First-principles data

Rb2TiCl4Br2 [I4/mmm], (100) surface, 10.7 Å film
functional: LDA
ionization energy: 6.70 eV

Pd2S3 [Pmmn], 2D sheet, layer count 1
functional: r²SCAN
ionization energy: 5.17 eV

KZnP, (11-20) film, about 8 Å thick, with Na for the outermost K
functional: HSE06
ionization energy: 5.09 eV

BaPtTeO6 [P312], (11-20)-oriented surface, 7.9 Å thin film
functional: HISS
remark: doubtful: the cells may differ in a second way, such as a distortion that only some of them made, so their differences needn't come from the stated change
ionization energy: 7.24 eV

ordered Cd0.25Zn0.75Se0.5Te0.5 [P3m1], (11-20)-oriented surface, 6.3 Å thin film
functional: r²SCAN
ionization energy: 5.84 eV

InSb3S2Te4 [P1], 2D sheet, 2-layer
functional: optB86b-vdW
ionization energy: 5.45 eV

monoclinic Cu2SiS3, (0 1 0)-oriented surface, 11.0 Å thin film
functional: r²SCAN
ionization energy: 5.43 eV

Pb4CdS5 [I4/m], (001) surface, 11.7 Å film
functional: LDA
ionization energy: 4.82 eV

Rb2SrSnTe4 [I-42m], (0 0 1)-oriented surface, 11.9 Å thin film
functional: LDA
ionization energy: 5.19 eV

ordered Sn0.75Ge0.25SSe, Vac_Se^{0} (site 1 of 4) in a sheet, 36 atoms/cell
functional: HSE06
ionization energy: 6.07 eV

Ho2CF2, (11-20)-oriented film, ≈7 Å thick, Ho → Y substitution at the outermost Ho sites
functional: HSE06
ionization energy: 3.25 eV

SrBeAsH [P3m1], (11-20) surface, 5.9 Å film
functional: MS-B86bl
ionization energy: 3.97 eV